Computed values

Mg2CdWO6 in P-1 / HSE06 / net magnetization: 0.00 μB/atom
LaMg3Ag2 in P6/mmm / r2SCAN+rVV10 / crystallographic density D_x: 5.18 g cm⁻³ / energy above the convex hull of competing phases: 2 meV atom⁻¹ / cohesive energy per atom: 2.88 eV atom⁻¹ / N(E_F): 0.67 per eV per atom
Cd2Zn2Te3Se in C2 / HSE06+D3 / computed minimum vertical gap between the valence and conduction bands: 1.86 eV / computed SOC-corrected band gap: 1.62 eV / crystallographic density D_x: 5.88 g cm⁻³ / energy above the convex hull of competing phases: 22 meV atom⁻¹
ThCoBC in P4/nmm, (110) surface, no spin / r2SCAN / E_surf: 1.57 J m-2
strontium digallide in P6/mmm, (10-11) facet / r2SCAN (remark: on (10−11), next to Ga and Sr) / H2 dissociation barrier relative to the adsorbed molecule at the r2SCAN level: 0.14 eV / r²SCAN barrier height E_b for dissociative chemisorption of gaseous H2: 0.054 eV / final-state energy for H2 dissociation onto adjacent sites (r2SCAN): -0.81 eV / r2SCAN transition-state energy for H2 dissociation: 0.05 eV
Ca2Ni3Rh in R-3m / PBEsol / crystallographic density D_x: 6.50 g cm⁻³ / energy above the convex hull of competing phases: -8 meV atom⁻¹ / N(E_F): 0.58 per eV per atom
Ti3Bi in Cmcm / PBEsol / crystallographic density D_x: 8.12 g cm⁻³ / energy above the convex hull of competing phases: 28 meV atom⁻¹ / N(E_F): 1.21 per eV per atom
AgCd2AlS4 in I-42m / r2SCAN / crystallographic density D_x: 4.35 g cm⁻³ / energy above the convex hull of competing phases: 0 meV atom⁻¹ / cohesive energy per atom: 3.41 eV atom⁻¹
Sr2RhCu2 in Immm / r2SCAN / average formation energy E_f for a vacancy set: 0.97 eV
calcite-type TiBO3 in R-3c / r2SCAN / enthalpy of formation: -2.86 eV atom⁻¹
SrNi4As2 in R-3m / PBEsol / enthalpy of formation: -0.50 eV atom⁻¹
SrAg5In7 in Imm2 / r2SCAN+rVV10 / degree of elongation of the equilibrium particle shape: 1.01 / flatness of the minimum-surface-energy crystal shape: 1.01 / fractional area of the dominant set of symmetry-equivalent faces on the Wulff polyhedron: 21 % / Wulff-averaged surface energy: 0.865 J m-2 / energy of formation of a 5 nm nanocrystal: -0.055 eV atom⁻¹ / equilibrium morphology sphericity: 0.97